First-principles data

When SrAu2As2 [I4/mmm, No. 139] is calculated with PET-OMAD-S (machine-learned potential), the formation energy is -0.46 eV/atom.

We ran HSE06 on Zr2MnFeRu4 [I4/mmm, No. 139] and found that its formation energy is -0.47 eV/atom.

When Si3GeSn2 [P3m1, No. 156] is calculated with r²SCAN-L, the formation energy is 0.13 eV/atom.

We ran r2SCAN on Mg2ZnCdO4 [I-4, No. 82] and found that its formation energy is -2.11 eV/atom.

When CaHfN2 [R-3m, No. 166] is calculated with r2SCAN, the formation energy is -1.89 eV/atom.

We ran LDA on MgLaCu2 [R-3m, No. 166] and found that its formation energy is -0.14 eV/atom.

We ran optB88-vdW on Sc2Rh2Zn [Immm] (remark: doubtful: it includes the strain energy of another functional's geometry) and found that its formation energy is -0.81 eV/atom.

We ran r2SCAN on Na4AuBr2Cl [P2/m, No. 10] and found that its formation energy is -1.48 eV/atom.

When Sr6SnO8 [Fm-3m, No. 225] is calculated with PBEsol, the formation energy is -2.66 eV/atom.

When Sc6InN7 [R-3, No. 148] is calculated with r2SCAN, the formation energy is -1.86 eV/atom.

When Cs2CaClI3 [Immm, No. 71] is calculated with PBEsol, the formation energy is -1.91 eV/atom.

When HfIrAg2 [P4/mmm] is calculated with r2SCAN, the formation energy is -0.18 eV/atom.

We ran vdW-DF3-opt1 on HfTiAsP [P6_3mc, No. 186] (remark: doubtful: it includes the strain energy of another functional's geometry) and found that its formation energy is -1.22 eV/atom.

We ran LDA on CsRbOsO2F4 [Cm] and found that its formation energy is -2.42 eV/atom.

We ran r2SCAN on Pb2Zn4S5Se [R3m] and found that its formation energy is -0.74 eV/atom.

We ran PBEsol on HfWB2 [Amm2, No. 38] and found that its formation energy is -0.72 eV/atom.

We ran PET-OMAD-S (machine-learned potential) on CdMg2SeTe2 [I-4m2] and found that its formation energy is -0.79 eV/atom.

When MgAg2SnS4 [I-42m, No. 121] is calculated with AM05 (remark: doubtful: it includes the strain energy of another functional's geometry), the formation energy is -0.48 eV/atom.

When ordered CaSe0.5Te0.5 [R-3m, No. 166] is calculated with PET-MAD-S 1.6 (machine-learned potential), the formation energy is -2.12 eV/atom.

When half-Heusler ZrIrAs is calculated with HSE06, the formation energy is -1.19 eV/atom.

We ran BEEF-vdW on La4O [Pm-3m, No. 221] and found that its formation energy is -1.15 eV/atom.

We ran OFR2 on RuSi2 [Fm-3m, No. 225] and found that its formation energy is -0.21 eV/atom. In the lab, RuSi2 (phase not stated) shows a formation enthalpy of -16 kcal/mol (298 K).

We ran PBEsol on Ge2ClF5 [I4mm, No. 107] and found that its formation energy is -2.00 eV/atom.

We ran LDA on PbCd3Se2Te2 [Amm2, No. 38] and found that its formation energy is -0.37 eV/atom.